TiN (titanium(III) nitride), spin-unpolarized
functional: r2SCAN
formation energy per atom: -2.0 eV/atom
lab value: TiN (NaCl type, Fm-3m): formation enthalpy = -336.6 kJ/mol

triclinic LaPTe4 (P-1, No. 2)
functional: rev-vdW-DF2
calculated band-gap energy: 0.0 eV

monoclinic Sn3IrCa3 (C2/m, No. 12)
functional: r2SCAN
formation energy per atom: -0.7 eV/atom

CsCl-type BeCo, (110)-oriented surface
functional: r2SCAN
r2SCAN molecular adsorption energy of H2O: -0.65 eV

Y2Co17 (R-3m), (11-20) surface
functional: r2SCAN
surface energy per unit area: 2.2 J/m²

monoclinic Pb2Mg2As3P (C2, No. 5)
functional: r2SCAN
r2SCAN-calculated ε_inf: 13.53

orthorhombic YbSr11Ba24O36 (Pmm2, No. 25)
functional: r2SCAN
remark: the magnetic order is undecided
max. atomic moment: 0.41 μB
magnetisation μ0M: 0.00 T
magnitude of the spin polarisation P at the Fermi energy: 0.00 %
FM stabilisation energy against the most favourable competing order: -4 meV per magnetic atom

hexagonal Tl3AsO4 (thallous arsenate) (P6_3, No. 173)
functional: HSE06
volume per atom: 24 Å³ per atom

L12 titanium trialuminide (Pm-3m, No. 221), (221)-oriented surface
functional: r2SCAN+rVV10
surface energy per unit area: 1.6 J/m²

tetragonal SnZn2SiP4 (I-4, No. 82)
functional: r2SCAN
calculated band-gap energy: 1.5 eV

rhombohedral Bi2GeTe4 (R-3m, No. 166)
functional: the RPA on the rivals' mixture (on r2SCAN's orbitals)
RPA energy with respect to decomposition products: 34 meV/atom

orthorhombic Li3BS3 (lithium orthothioborate) (Pnma, No. 62)
functional: r2SCAN+rVV10
bulk elastic modulus: 29 GPa

orthorhombic In3CsO5 (Pnma, No. 62)
functional: HSE06
calculated band-gap energy: 3.1 eV

Hf2TaC2 (C2/c), interstitial H
functional: r2SCAN
E_bind (single H interstitial): 0.54 eV
volume change on inserting one H atom: -0.1 Å^3
net spin moment change of the simulation cell after inserting one hydrogen atom: 0.00 μB

tetragonal HgAg2GeTe4 (I-4, No. 82)
functional: HSE06
hole Fermi surface complexity factor (HSE06): 1.2
HSE06 hole effective mass along the lightest direction: 0.43 m_0
HSE06-calculated hole mass mh along the highest-mass direction: 0.50 m_0
minimum same-k energy spacing between the topmost valence band and the next near the valence band maximum in HSE06: 0.02 eV
assured Nv*K* for holes (HSE06): 1.2
assured hole DOS mass mdh calculated with the HSE06 hybrid functional: 0.53 m_0

orthorhombic ZnCd24Mg7Te32 (Fmm2, No. 42)
functional: HSEsol
net magnetization: 0.0 μB per atom